Computed values

Calculations on Ti₂PtAu (#65) with DFT-PBEsol yield a bulk modulus B of 192 GPa. Calculations on Ti₃NbNi₂ (#42) with DFT-PBEsol yield a bulk modulus B of 167 GPa. Calculations on Ba2Bi2O5 (P4/mmm) with DFT-PBEsol yield a bulk modulus B of 86 GPa. Calculations on LuWN3 (P21/m) with DFT-PBEsol yield a bulk modulus B of 86 GPa. Calculations on RbRhTe₂ (#166) with PET-OMat-S (machine-learned potential) yield a bulk modulus B of 41 GPa. With DFT-PBEsol, we obtain for HfTaNb₂N₄ (#99) a bulk modulus B of 322 GPa. Calculations on YIrAl₂ (#63) with PET-OMat-S (machine-learned potential) yield a bulk modulus B of 93 GPa. Calculations on InGa₂PSb₂ (#8) with DFT-PBEsol yield a bulk modulus B of 55 GPa.